First-principles data

Compound; Case; Method; Remark; Center of gravity of the O K-edge absorption spectrum between 528 and 548 eV (broadened by 1 eV, calibrated against the measured peak of ZnO, lowest of 48 sites) [eV]; Spectral centre of mass of the O K-edge absorption (528 to 548 eV, 1 eV smearing, calibrated using the measured peak of ZnO, maximum among 48 sites) [eV]; 1σ scatter in the centre of gravity of the oxygen K-edge absorption among 48 sites [eV]; Mean O K-edge absorption centroid energy of the 4 O atoms bonded to 2 In and 1 Ga (window 528–548 eV, broadening 1 eV, energy scale calibrated to the measured peak of ZnO) [eV]; Mean O K-edge absorption centroid energy of the 4 O atoms bonded to 2 In and 1 Zn (window 528–548 eV, broadening 1 eV, energy scale calibrated to the measured peak of ZnO) [eV]
In-Ga-Zn oxide (amorphous, 4:2:3 metal atomic ratio); random O atom, defect-free; r2SCAN with a full core hole; "such values missed their lab check; a learned potential made the glass"; 538.07; 538.98; 0.23; 538.43; 538.48